DFT results

Within DFT (r2SCAN), Ru in solid solution in C1 Hf1 in #225 (chemical-potential range limited by precipitation of the pure elements or by vacancies forming spontaneously, without other compounds as competing phases) (remark: this method missed its lab check) is found to have an equilibrium activation energy Q for diffusion via C vacancies in the Hf-rich limit, measured from its lowest-energy site of 4.31 eV and a C-rich equilibrium activation enthalpy of diffusion via V_C, with its most stable site as the zero of energy of 8.65 eV.